DFT results

alpha-Al2O3, H_i–Mg_Al pair, lowest-energy structure taken separately for each charge / DD-r2SCAN (remark: the supercell may bias an open shell's anisotropy; not checked against measurements) / strain derivative of the defect formation energy, dE_f/dε, for biaxial tension in the (001) plane, q = +2, E_F at the VBM: -100 meV/% / minimum ∂E_form/∂ε over orientations, uniaxial tension along [100] with lateral relaxation, charge state +2, Fermi level at E_v: -46 meV/% / strain coefficient of the formation energy (tension positive) for uniaxial loading along [100] with free lateral relaxation, most positive over orientations, charge +2, Fermi level at E_V: -25 meV/%
an O vacancy in amorphous In-Zn oxide (In:Zn = 1:3), 153-atom sample no. 1 / r2SCAN + transition-state theory (remark: a learned potential made the glass; not checked against measurements) / E_a of defect diffusion in charge state +2, 100–400 °C: 0.76 eV / log D_0 (base 10, D_0 in cm²/s) from the Arrhenius relation D = D_0 exp(-E_a/kT), q = +2, 100 to 400 °C: -2.4
non-crystalline In-Zn oxide of metal composition In:Zn = 5:1, O atom (bonded to 4 In; 2.91 Å from the defect) at an O vacancy holding one H (charge -1; as H on metal; the missing O was bonded to 3 In; nearest metals In at 1.9 Å, In at 2.0 Å, In at 2.4 Å, In at 2.7 Å and Zn at 4.0 Å) / r2SCAN meta-GGA (remark: not checked against measurements; a learned potential made the glass; the structure isn't a minimum in HSE06; it may ionize in a larger cell; metals trap two of the electrons, and in HSE06 such forms are almost never as stable as charge +1; without the cell's charged background, about 0.2 eV higher per unit of positive charge; with the core hole its sign may differ) / O 1s BE shift (initial state only) vs. mean O BE of the defect-free film: 0.15 eV / O 1s binding energy shift without final-state effects, relative to the same atom in the absence of the defect: 0.20 eV
reaction Al(CH3CH(CH2)CH3)2Cl* → Al(CH3CH(CH2)CH3)Cl* + CH3CH(CH2)CH3* on Al-terminated θ-CuAl2(001) / rev-vdW-DF2 (remark: this method missed its lab check) / activation energy from the adsorbed reactant: 0.52 eV / TS energy vs. gas-phase reactant: -1.11 eV
Ir2P (Fm-3m) / r2SCAN + SOC (remark: not checked against measurements; the lattice has imaginary phonons at 295 K in one or more functionals) / spin-summed Fermi surface area: 32.5 Å⁻² / Fermi velocity averaged over the Fermi surface: 10.5 ×10⁵ m/s / Fermi-level DOS per atom: 0.294 states/(eV atom)
Al1 Sb1 (F-43m), Al-site Sc at the (111) ISF, q = 0 / PBEsol on rescaled r2SCAN geometries (VASP) (remark: not checked against measurements) / ΔE_seg (site adjacent to the fault plane, nearest position, negative = segregation favored): -0.070 eV
a (100) superlattice of anatase TiO2 and SnO2, 1 and 1 cation planes in turn, stress-free, space group Pmma, the ideal anatase cell's axes / PBEsol on r2SCAN+rVV10 geometries (remark: not checked against measurements) / site-averaged aa component of the Sn Born effective charge tensor: 3.98 e / average Sn Born charge Z* parallel to b: 4.14 e / site-averaged BEC of Sn along c: 4.91 e / site-averaged aa component of the Ti Born effective charge tensor: 6.62 e / average Ti Born charge Z* parallel to b: 6.09 e / site-averaged BEC of Ti along c: 4.80 e
(100) HfF4, ligand transfer F* + Hhfac → hfac* + HF, which hands hfac to a top Hf atom (originally bonded to 6 F), 1.52 nm² slab cell / transition-state theory on ωB97M-V//r2SCAN+rVV10 (remark: r2SCAN+rVV10 missed its lab check on barriers; the products lie above the transition state) / log10 of the rate constant (s⁻¹) from the adsorbed state at 150 °C: 6.5 / log10 of the rate constant (s⁻¹) from the adsorbed state at 250 °C: 7.7 / log10 of the rate constant (s⁻¹) from the adsorbed state at 350 °C: 8.5
shorted MIM capacitor with a wurtzite Al0.67Sc0.33N(0001) dielectric and Al(111) electrodes, 8 cation planes thick, ordered alloy with zigzag chains of the rarer cation, fcc Al strained to fit the film, abrupt single-domain model, with 2/3 N added for each outermost cation at its top interface, polarized away from the top interface / r2SCAN+rVV10 (remark: not checked against measurements; an electrode reconstructed; an electrode reconstructed in the reference capacitor; includes any change in the interface's reconstruction) / formation energy with respect to the stoichiometric interface and N2 at 0 K, without corrections: -2.73 eV per N added
short-circuited TiN(111)/wz-Al0.67Sc0.33N(0001)/TiN(111) heterostructure with each electrode terminated by its Ti plane, film thickness 8 cation planes, less abundant cation ordered in zigzag chains, rock-salt-structured TiN strained in-plane to match the film, atomically sharp interfaces, single-domain state / r2SCAN+rVV10 (remark: not checked against measurements; the electrode is strained by up to 5.6%) / electric field across the film thickness (negative when opposing the polarisation): 6.0 MV/cm
reaction ScH2(NH2)(g) + e⁻ → ScH(NH2)⁻(g) + H(g) / r2SCAN-D4//ωB97X-D3(BJ) (remark: not checked against measurements) / thermochemical onset at 0 K: 2.38 eV
SiH(NMe2)3 adsorbed on α-cristobalite SiO2(101) with 2.4 OSiMe3 and 2.4 OH per nm², associative (non-dissociative) adsorption at 0.61 nm⁻² / HSE06-D3//r2SCAN+rVV10 (remark: not checked against measurements; distant slab atoms move, so it may depend on the cell's size; one of several forms of this termination) / binding energy to the surface (negative if bound): -0.73 eV
adlayer of MoCp on Mo(110), slab cell with a surface area of 1.12 nm² / optB88-vdW//rev-vdW-DF2 (remark: not checked against measurements; lies above a mixture of thinner and denser layers in rev-vdW-DF2) / E_form per adsorbate (mean, 1.8 nm⁻², reference states Mo(s), CH4(g), H2(g)): 4.42 eV
HfO2 in the tetragonal P42/nmc phase with 12.5% scandium and 12.5% tantalum substitution on the cation sublattice, fully relaxed, single Hf24Sc4Ta4O64 SQS / DFT (PBEsol) (remark: not checked against measurements; the tetragonal cell is distorted, and is tetragonal only on average) / shortest axis of the pseudocubic unit cell: 5.040 Å / middle pseudocubic lattice parameter: 5.043 Å / length of the longest pseudocubic cell edge: 5.184 Å
Si(100)-(2×1), with one OH and one H on each dimer, and every OH on the same side of the row, O atom (in C3H7O; bonded to C, and to Si of the surface) of reacted acetone (turned into C3H7O (with H from the slab, on Si)), coverage 0.85 per nm² / r2SCAN ΔSCF on r2SCAN+rVV10 geometries (remark: other products may be lower) / BE(O 1s) relative to E_vac of the surface prior to adsorption (single-line experimental calibration): 535.81 eV
gas-phase dissociative ionization e⁻ + SeEtF → SeF + C2H5⁺ + 2 e⁻ / CCSD(T)//ωB97X-D3(BJ) (remark: not checked against measurements) / thermochemical onset at 0 K: 10.79 eV
cubic Y2O3 (Ia-3), Al on Y's site, in its lowest form at each charge / r2SCAN meta-GGA (remark: not checked against measurements) / (+/0) level relative to the valence band maximum: 0.24 eV / pressure coefficient of the energy separation from the VBM up to the (+1/0) level: -9 meV/GPa / shift per unit pressure of the (+1/0) trap depth measured from the conduction band edge, E_C − E_T: 36 meV/GPa
bare Ru(0001) versus methylated amorphous SiO2 (a model of SiOCH), with 2.8 Si-CH3 and 1.4 OH per nm², initial uptake of tricarbonyl(trimethylenemethane)ruthenium after the inhibitor (dimethylamino)trimethylsilane (100 Pa; a full layer wherever it stays), precursor gas at 10 Pa / transition-state theory on rev-vdW-DF2//r2SCAN+rVV10 (no better than guessing on published processes) (remark: this method missed its lab check on sticking probabilities; first steps on ideal surfaces, not a film's selectivity; one patch of a glass that a learned potential made; the slab may have a lower form; this approach missed its lab check on selectivity; uptake on Ru(0001) is rough; uptake on SiOCH may be too low) / lg of the substrate-to-substrate uptake rate ratio, Ru(0001) divided by SiOCH, T = 150 °C: 3.6 / lg of the substrate-to-substrate uptake rate ratio, Ru(0001) divided by SiOCH, T = 250 °C: 2.7 / lg of the substrate-to-substrate uptake rate ratio, Ru(0001) divided by SiOCH, T = 350 °C: 2.1
Cl-terminated Si(001)-(2×1) under +3.0% biaxial strain, reaction Sn (second layer) + Si (top layer) → Sn (top layer) + Si (second layer) (direct exchange between the top two layers; the two bonded atoms swap places directly, with no adatom or vacancy to help), in-plane supercell area 2.51 nm² / transition-state theory on RPBE//r2SCAN+rVV10 (remark: not checked against measurements) / log10(k/s⁻¹) at 400 °C: -9.4 / log10(k/s⁻¹) at 600 °C: -4.2 / log10(k/s⁻¹) at 800 °C: -0.9 / log10(k/s⁻¹) at 1000 °C: 1.4
interstitial O in amorphous In-Ga oxide (In:Ga = 1:1), at a site where it rests at charge 0 as a peroxide ion, with O bonded to Ga at 1.90 Å, In at 2.43 Å, and O bonded to In at 2.12 Å, In at 2.14 Å, Fermi level at the conduction band minimum, against ½O2 / HSE06 hybrid DFT (remark: a learned potential made the glass; not checked against measurements, and a related check on crystals missed; one site in one model) / ΔE_f (charge 0): 1.07 eV / ΔE_f (charge -2): -0.38 eV
threefold-coordinated Ge atom bonded to two Ge and one O, close to the GeO2/Ge(001) interface, 0.8 Å from interface 1 on the Ge side / HISS (remark: one site in one model; the same calculation in HSE06 failed its lab check on Si and SiC) / trap energy E_T − E_V for the +1/0 transition, referenced to the Ge valence band: 0.07 eV / trap energy E_T − E_V for the 0/-1 transition, referenced to the Ge valence band: 0.52 eV
In-Ga-Zn oxide (amorphous, 5:1:3 metal atomic ratio), O atom (bonded to 3 In; to 4 In without the defect; 2.72 Å from the defect) at an O vacancy (charge +2; the missing O was bonded to 3 In and 1 Zn; nearest metals In at 2.3 Å, In at 2.7 Å, Zn at 2.7 Å, In at 2.8 Å and In at 3.4 Å) / LAK on r2SCAN geometries (remark: such values missed their lab check; a learned potential made the glass; includes a lasting rearrangement of the glass) / NQCC C_Q for ¹⁷O: 3.89 MHz
single gas-phase pair of neutral He and Ta atoms, lowest-energy state found, with respect to the isolated atoms / scalar-relativistic ωB97M-V (remark: not checked against measurements; lacks spin-orbit coupling, which matters here) / interatomic potential at 1.2 Å: 8.629 eV / interatomic potential at 1.3 Å: 5.442 eV / interatomic potential at 1.4 Å: 3.445 eV / interatomic potential at 1.5 Å: 2.215 eV / interatomic potential at 1.6 Å: 1.474 eV / interatomic potential at 1.8 Å: 0.769 eV
adsorbed SiC on the Al-terminated γ-TiAl(110) surface / rev-vdW-DF2 (remark: this method missed its lab check) / formation energy E_f with respect to gaseous CH4, SiH4 and H2: 0.47 eV